Simulation summary

With B2GP-PLYP-D3(BJ)//ωB97X-D3(BJ), we obtain for dissociative ionization of gaseous IrH(PF₃) to IrH⁺ + PF₃ + 2e⁻ by electron impact (remark: not checked against measurements; includes a large, rough spin-orbit shift) a thermochemical onset at 0 K of 11.37 eV.